DFT results

- Li2ScPuS4 [P2/m]: r²SCAN magnetic polarization J 0.37 T
- Y4Mg [R-3m, rhombohedral]: r²SCAN magnetic polarization J 0.087 T, spin polarization at the Fermi level 24 %
- Ba2Ni2Ge [R-3m, rhombohedral]: r²SCAN+rVV10 magnetic polarization J 0.085 T, spin polarization at the Fermi level 13 %
- BaYPuO6 [P-31c, trigonal]: r²SCAN magnetic polarization J 0.074 T
- CrRh2Pt8 [C2/m]: r²SCAN magnetic polarization J 0.038 T, spin polarization at the Fermi level -20 %
- CuMn2F9 [P-3m1]: r²SCAN+U magnetic polarization J 0.43 T, spin polarization at the Fermi level 100 %
- EuHf(BO3)2 [R-3, rhombohedral]: r²SCAN magnetic polarization J 0.67 T
- MnAlCl6 [C2]: r²SCAN+U+rVV10 magnetic polarization J 0.26 T